Simulation summary

| formula | case | functional | remark | As 3d XPS chemical shift relative to the defect-free host [eV] |
|---|---|---|---|---|
| zinc-blende boron arsenide | Ti$_{\mathrm{B}}$ defect, charge +1, atom: As with 4 B at 2.07 to 2.10 Å and 1 Ti at 3.19 Å, 3.2 Å from the defect | PBEsol ΔSCF on r2SCAN geometries | such values missed their lab check | 0.53 |